Calculated properties

Task: estimate the rev-vdW-DF2 result for Ta(CO)4 adsorbed on the (110) facet of Al3Ta with Al as the terminating layer.
Answer: d_min(Ta–Al), adsorbate Ta to surface Al 2.66 Å, d_min(Ta_ads-Ta_surf) 3.38 Å, d_min(C–Ta), adsorbate C to surface Ta 2.16 Å, d_min(C–Al), adsorbate C to surface Al 2.21 Å, d_min(O–Al), adsorbate O to surface Al 1.86 Å and longest tantalum-carbon bond length in the adsorbate 2.36 Å